First-principles data

formula; case; functional; remark; result
gaseous CoCl2(SMe2); name: dichloro(dimethyl sulfide)cobalt; binary-encounter-Bethe (BEB) theory on G0W0 levels//ωB97X-D3(BJ); not checked against measurements; "σ_max (total electron-impact ionization) 19.3 Å²; electron energy E_max at peak ionization cross section 78 eV"
gaseous TaCl3(NMe2); name: trichloro(dimethylamido)tantalum; binary-encounter-Bethe (BEB) theory on G0W0 levels//ωB97X-D3(BJ); not checked against measurements; "σ_max (total electron-impact ionization) 23.7 Å²; electron energy E_max at peak ionization cross section 70 eV"
gaseous Ir(CO)2; name: dicarbonyliridium; binary-encounter-Bethe (BEB) theory on G0W0 levels//ωB97X-D3(BJ); not checked against measurements; "σ_max (total electron-impact ionization) 13.3 Å²; electron energy E_max at peak ionization cross section 78 eV"
gaseous CHFBrI; name: bromofluoroiodomethane; binary-encounter-Bethe (BEB) theory on G0W0 levels//ωB97X-D3(BJ); this method missed its lab check; σ_max (total electron-impact ionization) 12.4 Å²
gaseous SiCl(NH2)2; name: diamidochlorosilicon; binary-encounter-Bethe (BEB) theory on G0W0 levels//ωB97X-D3(BJ); this method missed its lab check; σ_max (total electron-impact ionization) 12.4 Å²
gaseous MoH2Cl2; name: dichlorodihydridomolybdenum; binary-encounter-Bethe (BEB) theory on G0W0 levels//ωB97X-D3(BJ); not checked against measurements; "σ_max (total electron-impact ionization) 12.9 Å²; electron energy E_max at peak ionization cross section 68 eV"
gaseous Co(allyl)(CO)3; name: (allyl)tricarbonylcobalt; binary-encounter-Bethe (BEB) theory on G0W0 levels//ωB97X-D3(BJ); not checked against measurements; "σ_max (total electron-impact ionization) 20.7 Å²; electron energy E_max at peak ionization cross section 92 eV"
gaseous GeMe(OMe)3; name: trimethoxy(methyl)germane; binary-encounter-Bethe (BEB) theory on G0W0 levels//ωB97X-D3(BJ); this method missed its lab check; σ_max (total electron-impact ionization) 20.6 Å²
gaseous Mo(NH2)3; name: triamidomolybdenum; binary-encounter-Bethe (BEB) theory on G0W0 levels//ωB97X-D3(BJ); not checked against measurements; "σ_max (total electron-impact ionization) 15.5 Å²; electron energy E_max at peak ionization cross section 72 eV"
gaseous InCl3(PH3); name: trichloro(phosphine)indium; binary-encounter-Bethe (BEB) theory on Hartree-Fock orbitals with an ωB97M-V threshold; this method missed its lab check; σ_max (total electron-impact ionization) 17.0 Å²
gaseous WF5(NCO); name: pentafluoro(isocyanato)tungsten; binary-encounter-Bethe (BEB) theory on G0W0 levels//ωB97X-D3(BJ); not checked against measurements; "σ_max (total electron-impact ionization) 14.0 Å²; electron energy E_max at peak ionization cross section 110 eV"
gaseous SbH2Ph; name: dihydrido(phenyl)antimony; binary-encounter-Bethe (BEB) theory on G0W0 levels//ωB97X-D3(BJ); this method missed its lab check; σ_max (total electron-impact ionization) 19.7 Å²
gaseous CrI2; name: chromium diiodide; binary-encounter-Bethe (BEB) theory on G0W0 levels//ωB97X-D3(BJ); not checked against measurements; "σ_max (total electron-impact ionization) 14.6 Å²; electron energy E_max at peak ionization cross section 58 eV"
gaseous BH3(NCMe); name: (acetonitrile)trihydridoboron; binary-encounter-Bethe (BEB) theory on Hartree-Fock orbitals with an ωB97M-V threshold; this method missed its lab check; σ_max (total electron-impact ionization) 9.23 Å²
gaseous BHI; name: hydridoiodoboron; binary-encounter-Bethe (BEB) theory on Hartree-Fock orbitals with an ωB97M-V threshold; this method missed its lab check; σ_max (total electron-impact ionization) 7.75 Å²
gaseous SiOF2; name: difluorooxosilicon; binary-encounter-Bethe (BEB) theory on G0W0 levels//ωB97X-D3(BJ); this method missed its lab check; σ_max (total electron-impact ionization) 6.20 Å²
gaseous ZnHEt; name: ethylhydridozinc; binary-encounter-Bethe (BEB) theory on Hartree-Fock orbitals with an ωB97M-V threshold; this method missed its lab check; σ_max (total electron-impact ionization) 9.00 Å²
gaseous AsF2; name: arsenic difluoride; binary-encounter-Bethe (BEB) theory on G0W0 levels//ωB97X-D3(BJ); this method missed its lab check; σ_max (total electron-impact ionization) 5.64 Å²
gaseous SH(NEt2); name: (diethylamido)hydridosulfur; binary-encounter-Bethe (BEB) theory on Hartree-Fock orbitals with an ωB97M-V threshold; this method missed its lab check; σ_max (total electron-impact ionization) 16.7 Å²
gaseous PdF(hfac); name: fluoro(hexafluoroacetylacetonato)palladium; binary-encounter-Bethe (BEB) theory on G0W0 levels//ωB97X-D3(BJ); not checked against measurements; "σ_max (total electron-impact ionization) 24.3 Å²; electron energy E_max at peak ionization cross section 106 eV"
gaseous GeF2(NH2)2; name: diaminodifluorogermane; binary-encounter-Bethe (BEB) theory on Hartree-Fock orbitals with an ωB97M-V threshold; this method missed its lab check; σ_max (total electron-impact ionization) 8.95 Å²
gaseous GeCl3(OH); name: trichloro(hydroxy)germane; binary-encounter-Bethe (BEB) theory on G0W0 levels//ωB97X-D3(BJ); this method missed its lab check; σ_max (total electron-impact ionization) 14.4 Å²
gaseous SnCl2(NCMe); name: (acetonitrile)dichlorotin; binary-encounter-Bethe (BEB) theory on G0W0 levels//ωB97X-D3(BJ); this method missed its lab check; σ_max (total electron-impact ionization) 17.8 Å²
gaseous Ru(NMe2)2; name: bis(dimethylamido)ruthenium; binary-encounter-Bethe (BEB) theory on G0W0 levels//ωB97X-D3(BJ); not checked against measurements; "σ_max (total electron-impact ionization) 26.1 Å²; electron energy E_max at peak ionization cross section 70 eV"
gaseous CrCp; name: (cyclopentadienyl)chromium; binary-encounter-Bethe (BEB) theory on G0W0 levels//ωB97X-D3(BJ); not checked against measurements; "σ_max (total electron-impact ionization) 18.0 Å²; electron energy E_max at peak ionization cross section 73 eV"
gaseous PMe; name: methylphosphorus; binary-encounter-Bethe (BEB) theory on Hartree-Fock orbitals with an ωB97M-V threshold; this method missed its lab check; σ_max (total electron-impact ionization) 6.97 Å²
gaseous MoCp(OMe); name: (cyclopentadienyl)(methoxo)molybdenum; binary-encounter-Bethe (BEB) theory on G0W0 levels//ωB97X-D3(BJ); not checked against measurements; "σ_max (total electron-impact ionization) 24.6 Å²; electron energy E_max at peak ionization cross section 70 eV"
gaseous NbPhF4; name: tetrafluoro(phenyl)niobium; binary-encounter-Bethe (BEB) theory on G0W0 levels//ωB97X-D3(BJ); not checked against measurements; "σ_max (total electron-impact ionization) 21.8 Å²; electron energy E_max at peak ionization cross section 88 eV"
gaseous InCl2(OSiH3); name: dichloro(siloxo)indium; binary-encounter-Bethe (BEB) theory on Hartree-Fock orbitals with an ωB97M-V threshold; this method missed its lab check; σ_max (total electron-impact ionization) 14.7 Å²
gaseous TiCl(NH2)3; name: triamidochlorotitanium; binary-encounter-Bethe (BEB) theory on G0W0 levels//ωB97X-D3(BJ); not checked against measurements; "σ_max (total electron-impact ionization) 16.3 Å²; electron energy E_max at peak ionization cross section 74 eV"
gaseous AlH2(CF3); name: dihydrido(trifluoromethyl)aluminium; binary-encounter-Bethe (BEB) theory on G0W0 levels//ωB97X-D3(BJ); this method missed its lab check; σ_max (total electron-impact ionization) 8.54 Å²
gaseous Te(NH2)2; name: diamidotellurium; binary-encounter-Bethe (BEB) theory on G0W0 levels//ωB97X-D3(BJ); this method missed its lab check; σ_max (total electron-impact ionization) 11.3 Å²